{"formula": "cubic PtAl", "sg": "#198", "case": "unsupported Ø 1.58 nm nanowire with [100] axial orientation, made, modeled as a periodic Al₃₃Pt₃₃ cell of 66 atoms", "xc": "r2SCAN", "Fermi-level DOS per atom [states/(eV atom)]": 0.260}
{"formula": "isolated O⁰–F⁰ atom pair", "case": "lowest state found, referenced to the free atoms", "xc": "scalar-relativistic MP2", "remark": "not checked against measurements", "E_int at R = 0.07 Å [eV]": 9410.9, "E_int at R = 0.1 Å [eV]": 5603.9, "E_int at R = 0.125 Å [eV]": 3926.9, "E_int at R = 0.15 Å [eV]": 2879.5, "E_int at R = 0.2 Å [eV]": 1714.7, "E_int at R = 0.25 Å [eV]": 1126.7}
{"formula": "dissociation of adsorbed AlH₂(CH₂CHCH₂) into adsorbed AlH(CH₂CHCH₂) and H on the Al/Ir-terminated IrAl(110) surface", "xc": "harmonic transition-state theory on rev-vdW-DF2", "remark": "this method missed its lab check on barriers; a bond is so stretched that an adsorbate may be little more than its pieces", "log10 of the forward rate constant in s⁻¹ at 200 °C": 12.3, "log10 of the forward rate constant in s⁻¹ at 300 °C": 12.4, "log10 of the forward rate constant in s⁻¹ at 400 °C": 12.6}
{"formula": "gas-phase reaction Sc(OtBu)3 + H2O → Sc(OH)(OtBu)2 + tBuOH", "xc": "transition-state theory on ωB97M(2)//PBE0-D3(BJ)", "remark": "not checked against measurements; the saddle lies below the separated products; the reactants first form a complex; the barrier from the reactants' complex may be much higher", "log10 of the pseudo-first-order rate coefficient (s⁻¹) at 200 °C under 100 Pa of the co-reactant": 6.7, "log10 of the pseudo-first-order rate coefficient (s⁻¹) at 400 °C under 100 Pa of the co-reactant": 6.2}
{"formula": "cation-deficient wurtzite AlN with 2.08% of cation sites vacant to compensate Hf on 6.25% of cation sites", "case": "(0001) film, -1% epitaxial strain, one Al₄₄Hf₃N₄₈ SQS supercell, single-domain state", "xc": "PBEsol", "remark": "not checked against measurements", "elastic stiffness constant C11 [GPa]": 357, "elastic stiffness constant C12 [GPa]": 147, "elastic stiffness constant C13 [GPa]": 111, "elastic stiffness constant C33 [GPa]": 327, "elastic stiffness constant C44 [GPa]": 96}
{"formula": "the gas-phase reaction Si(NCO)4 + H2O → Si(NCO)3(OH) + HNCO", "xc": "transition-state theory on ωB97M(2)//PBE0-D3(BJ)", "remark": "not checked against measurements; the barrier from the reactants' complex may be much higher", "log10 of the pseudo-first-order rate coefficient (s⁻¹) at 200 °C under 100 Pa of the co-reactant": -10.0, "log10 of the pseudo-first-order rate coefficient (s⁻¹) at 300 °C under 100 Pa of the co-reactant": -7.9, "log10 of the pseudo-first-order rate coefficient (s⁻¹) at 400 °C under 100 Pa of the co-reactant": -6.3}
{"formula": "amorphous In-Ga-Zn oxide (In:Ga:Zn = 10:1:1)", "case": "O atom (neighbours Ga at 1.91 Å (which has 3 O), Zn at 2.00 Å (5 O), In at 2.17 Å (5 O), In at 2.33 Å (5 O); 3.26 Å from the defect) at an O vacancy (charge +1; the missing O was bonded to 2 In and 1 Ga; nearest metals Ga at 2.0 Å, In at 2.3 Å, In at 2.7 Å, Zn at 3.6 Å and Ga at 3.8 Å)", "xc": "r2SCAN", "remark": "not checked against measurements; a learned potential made the glass; this form is never the stable one in HSE06", "isotropic hyperfine interaction constant of the ¹⁷O nucleus [MHz]": -47.3, "smallest-magnitude principal value of the ¹⁷O hyperfine tensor [MHz]": -41.4, "intermediate-magnitude principal component of the oxygen-17 hyperfine interaction [MHz]": -41.6, "principal ¹⁷O hyperfine coupling constant of largest magnitude [MHz]": -58.9}
{"formula": "rock-salt phase of AlN containing 4.17 at.% Hf (cation basis) and 4.17 at.% C (anion basis)", "case": "cell and ions relaxed to zero stress, single Al₄₆Hf₂C₂N₄₆ SQS cell", "xc": "PBEsol", "remark": "the same calculation in r2SCAN+rVV10 missed its lab check", "energy relative to the wurtzite-type (B4) structure [meV per formula unit]": 207.2}
{"formula": "Hf-O bond scission by aqueous HF₂⁻ in Hf(OH)₃-OSi(OH)₃ (a model cluster for Hf silicate)", "case": "3 additional explicit H₂O, etchant at 1 mol L⁻¹, path starting with binding of the new group at the metal center", "xc": "r²SCAN-D4/SMD//B3LYP-D4", "remark": "this method missed its lab check; rough, as its top isn't a saddle; the metal has fewer neighbors than in many solids, so may react far more easily than its film; the metal may hold too few waters; ωB97M-V's barriers on metals are below measured ones; forms with a further bridge, which can be much lower, were left out", "Gibbs free energy of activation ΔG‡ at 25 °C for the greatest climb from the reactants or any previously reached minimum [kJ/mol]": 55.5, "log10 k (Eyring, per bond, k in s⁻¹, 25 °C, 1 M etchant)": 3.1}
{"formula": "the aqueous cleavage of the Ge-O bond of Ge(OH)F2-OGe(OH)3 (a cluster model of GeO2) by acid hydrolysis with H3O⁺", "case": "3 further explicit waters, etchant at 1 mol/L, associative path", "xc": "ωB97M-V/SMD//B3LYP-D4", "remark": "this method missed its lab check; probably too high, as the hydronium must stay beside the bond", "Gibbs energy ΔG of the fourth TS (germanium–oxygen bond cleavage and hydrogen transfer) relative to the separate reactants at 25 °C [kJ/mol]": 46.7, "ΔG(separated reactants → product complex) at 25 °C [kJ/mol]": 30.2}
{"formula": "gaseous C2H3Cl", "case": "name: chloroethylene", "xc": "r²SCAN-D4//ωB97X-D3(BJ)", "remark": "not checked against measurements; the ion is at best metastable", "electron affinity (adiabatic, anion in loosely held pieces) [eV]": 0.03}
{"formula": "In-doped wurtzite GaN with In on 25% of cation sites", "case": "0 GPa, Ga₃₆In₁₂N₄₈ quasirandom supercell, single configuration, one polar domain", "xc": "HSE06", "remark": "not checked against measurements", "piezoelectric constant e33 [C m⁻²]": 0.90, "piezoelectric constant e31 [C m⁻²]": -0.46, "piezoelectric constant e15 [C m⁻²]": -0.32, "effective piezoelectric stress coefficient e31,f of a clamped film [C m⁻²]": -0.72}